Computed values

[PBEsol + Landauer transport] fcc Cu(111)/Al(111) bimetal junction with fcc Al, from bottom to top, interface supercell of 9:7 surface cells, strain no more than 0.7%, close-packed rows 19° off those of the crystal before (remark: the same calculation in r2SCAN missed its lab check; an idealized interface): resistance–area product (RA) = 0.328 fΩ m², ⟨R⟩ for electrons impinging from the bottom Cu lead = 20.0 %, mean reflection coefficient for electrons arriving from the top Al layer = 38.2 %, Landauer conductance per unit cross-sectional area = 0.8878 ×10¹⁵ S/m²
[r²SCAN + Landauer transport] Σ3 (112)[1-10] symmetric tilt grain boundary in rock-salt TaC (remark: this method missed its lab check on pure metals' clean boundaries; may not be converged): resistance–area product (RA) = 1.57 fΩ m², 1 − T̄ (T̄ = mean electron transmission probability) = 63.5 %, Landauer conductance per unit cross-sectional area = 0.4051 ×10¹⁵ S/m²